Simulation summary

Formula  Space group  System  Functional  Remark  Result  experimental value
Cu2Pd3O8  No. 65  -  r²SCAN+U  -  calculated energy gap 0.00 eV  -
NaScTi7O16  No. 25  -  B3LYP  -  static k value 28.1  -
K4Ag2InAlAs4  No. 23  -  r²SCAN+rVV10  -  mass per unit volume 4.38 g/cm3; decomposition energy ΔEd (compound minus competing phases) 27 meV/atom; cohesive energy of the solid 2.91 eV atom⁻¹  -
Ta2NbB2(041) surface  No. 65  -  r²SCAN  -  work function Φ 4.57 eV  -
Mg3In2GaAs3Se3  No. 25  -  HSE  -  heat of formation -0.85 eV atom⁻¹  -
BaPbSi  No. 31  -  r²SCAN  -  r2SCAN electronic dielectric constant 20.02  -
Ni5CuZn3  No. 107  -  r²SCAN  the magnetic order is undecided  magnetic moment 0.04 Bohr magnetons per atom  -
NbB2  No. 141  -  r²SCAN  -  shear elastic modulus 212 GPa; modulus of elasticity 514 GPa  NbB2 (ε, AlB2 type, P6/mmm): Young's modulus 637 GPa
(SF3)(BF4)  R3  -  the Bethe-Salpeter equation for an X-ray absorption spectrum (on r²SCAN's bands)  -  Bethe–Salpeter S 1s photoabsorption cross section at the lowest-energy peak 1.52 Mb  -
Rh7Ag2In8  No. 139  -  r²SCAN  -  mass per unit volume 10.72 g/cm3; decomposition energy ΔEd (compound minus competing phases) 31 meV/atom; cohesive energy of the solid 4.11 eV atom⁻¹; D(EF) 0.39 per eV per atom  -
CuTaO3  R-3c  temperature: 300  HSE  -  lattice thermal conductivity along the most conductive direction at room temperature from the Boltzmann transport equation with HSE06 6.25 W m-1 K-1; average lattice thermal conductivity without isotope scattering at room temperature from the Boltzmann transport equation using HSE06 5.64 W m-1 K-1; proportion of heat-carrying phonon scattering due to 4-phonon interactions at room temperature (Peierls-Boltzmann equation, HSE06 hybrid functional) 17.6 %; phonon mean free path at which the normalized cumulative κL reaches 0.5 (BTE with HSE06, T = 300 K) 10.8 nm; κL along a at room temperature (HSE06, BTE) 5.30 W m-1 K-1; κL along b at room temperature (BTE, HSE06) 5.30 W m-1 K-1  -
Cs2CaH4  I4/mmm  -  r²SCAN  -  heat of formation -0.45 eV atom⁻¹  -
ZnAlAsSe  No. 156  temperature: 300, grain: 20  Boltzmann equation in PET-MAD, on a structure that the potential relaxed and DFT didn't  -  average lattice thermal conductivity at room temperature for a grain size of 20 nm (BTE, machine-learning potential) 4.09 W m-1 K-1  -
LaMo3O6  No. 2  -  HSE  -  average volume per atom 12.8 Å³ per atom  -
LaNb3O8  No. 38  -  r²SCAN  -  magnetic moment 0.00 Bohr magnetons per atom  -
TmZr6N8  No. 225  -  r²SCAN  -  heat of formation -1.83 eV atom⁻¹  -
Sn3Te2Se  Cm  (101) surface  r²SCAN+rVV10  -  specific surface energy 0.34 J/m²  -
LiTi4Ru6SnSb3  No. 160  -  r²SCAN+rVV10, without spin-orbit coupling, at 300 K  -  DOS effective mass of electrons mde 1.82 m₀; hole DOS mass 1.30 m₀  -
Fe2O3  No. 36  element: Fe  harmonic phonons (r²SCAN+U, with PBEsol+U's Born charges)  -  one-dimensional root-mean-square displacement of iron at 0 K from r2SCAN+U 0.0427 Å; one-dimensional root-mean-square displacement of iron at 298 K from r2SCAN+U 0.095 Å  -
Ag3PSe4  No. 146  NSP calculation  r²SCAN+rVV10  -  mass per unit volume 5.74 g/cm3; cohesive energy of the solid 3.06 eV atom⁻¹  -
La3Ga5O12  Ia-3d  (110) surface  r²SCAN  -  specific surface energy 1.20 J/m²  -
SiP  No. 165  carriers: electrons  HSE  -  me* (HSE06, lightest direction) 0.25 m₀; maximum eigenvalue of the electron effective mass tensor at the HSE06 level 45.73 m₀; assured electron density-of-states effective mass (HSE06) 3.61 m₀; HSE06 Fermi surface complexity factor for electrons 30.5; assured Fermi surface complexity factor for electrons from HSE06 30.5; min[E_CB2(k) − E_CB1(k)] for k near the CBM (HSE06) 0.00 eV  -
K2BiNi3O8  No. 14  -  r²SCAN+U  -  average volume per atom 14.1 Å³ per atom  -
Ba7SrBi4Al4O24  No. 215  -  r²SCAN  -  heat of formation -2.45 eV atom⁻¹  -